| Formula | Symmetry | Functional | Remark | Result |
|---|---|---|---|---|
| chromium titanium molybdenum nitride CrTiMoN3 | P3m1 | GGA-PBEsol | doubtful | mean atomic volume 9.1 Å^3/atom |
| TaRe3S4Te4 | R3m | PET-MAD-S 1.6 (machine-learned potential) | - | minimum optical phonon frequency ω_min at the Γ point (imaginary modes negative) 86.92 cm^-1 |